First-principles data

r2SCAN gives Li2 Ni1 Si1 (space group P63/mmc, #194) a ΔHf of -0.26 eV/atom.
r2SCAN+U gives Na32Mn7TaO32 (space group P1) an atomic volume of 13.5 Å3/atom.
r2SCAN+U gives Mn3 O10 Sr4 (space group Cmce, #64) a ΔHf of -2.63 eV/atom.
r2SCAN+U+rVV10 gives fingerite (Cu11V6O26) a theoretical density of 4.89 g cm⁻³ and an energy relative to the most stable decomposition products of 8 meV/atom. When it is measured, the density is 4.776 g/cm³ (fingerite, from X-ray cell).
r2SCAN gives Be1 Sc3 Si3 (space group Imm2, #44) an atomic volume of 16.9 Å3/atom.
r2SCAN predicts that N1 Ti3 V3 (space group Fd-3m, #227) has a modulus of rigidity of 62 GPa and an elastic modulus of 167 GPa.
PBEsol predicts that Ge2 Mg1 Tb2(210) (space group P4/mbm, #127) has a vacuum work function of 4.01 eV.
r2SCAN predicts that Ba24TiNb15O64 (space group R3m) has a theoretical density of 5.29 g cm⁻³, an energy relative to the most stable decomposition products of 41 meV/atom, a cohesive energy of 6.33 eV/atom and a N(EF) of 0.11 per eV per atom.